Simulation summary

reaction Al(N(CH3)3)* → Al* + N(CH3)3* on Al/Cu-terminated η2-CuAl(001) (axes b < c < a) | rev-vdW-DF2 (remark: this method puts whole depositions too far uphill) | reaction energy (each species adsorbed separately): -0.15 eV